Calculated properties

1. K3Sr2TcO6 (C2/m): r²SCAN shifted to the HSE06 gap direct absorption coefficient at 589 nm 0.26 per μm
2. Na4CrNp3N8 (C2/m): r2SCAN energy above the hull (EAH) 63 meV atom⁻¹
3. MoSe2(0001) on Ge4As2Te7(0001): r²SCAN+rVV10 with HSE06 band edges valence band offset (film relative to the substrate) -0.66 eV, conduction band offset (film relative to the substrate) 0.60 eV
4. Li6Ho(BO3)3 (P21/c), magnesium substitutional on holmium (Mg_Ho), in the growth that favours it most: r²SCAN with HSE06 band edges (remark: further charges may be stable) formation energy for EF in the middle of the band gap 0.22 eV
5. B-Nb2O5 (C2/c), interstitial O, in the growth that favours it most: r²SCAN with HSE06 band edges defect formation energy at the valence band maximum (q = +2) -0.01 eV, defect formation energy at the valence band maximum (q = +1) 1.12 eV
6. Rb8I3Br4 (C2/m): r²SCAN+rVV10 volume per atom 47 Å3/atom
7. BiRhSbO6 (P-31c): HSE06 calculated electronic band gap 1.0 eV
8. alpha-KrF2: r²SCAN+rVV10 shifted to the HSE06 gap νd 31